First-principles data

Task: estimate the r2SCAN+rVV10 with HSE06 band edges result for P42/mnm MgF2(101) on P21/c ZrO2(110).
Answer: VBO (film − the substrate) -2.94 eV and CBO (film − the substrate) 1.49 eV

Q: What does r2SCAN meta-GGA give for the (100) surface of Ba3SrO4 in Pm-3m?
A: The surface energy is 0.4 J m⁻².

Q: What does r2SCAN+rVV10 give for the diplatinum silicide (112) [I4/mmm]/beryllium sulfide (110) [F-43m] interface (remark: this method failed a lab check: work of separation)?
A: The ideal work of separation is 0.811 J m⁻².

Task: estimate the r2SCAN+rVV10 result for the platinum(111)/ML platinum ditelluride contact.
Answer: unrelaxed work of adhesion 1.76 J m⁻², sheet-to-surface distance 2.40 Å, contact work function 5.90 eV and ΔE<sub>vac</sub> on adding the sheet -1.16 eV